formula  system  method  Pt 5d share of the extra electron's orbital in the relaxed anion [%]  Pt 6s share of the extra electron's orbital in the relaxed anion [%]  root-mean-square radius of the extra electron's orbital in the relaxed anion [Å]
gaseous PtCl(CO)  name: carbonylchloroplatinum  ωB97M-V//ωB97X-D3(BJ)  50  43  1.5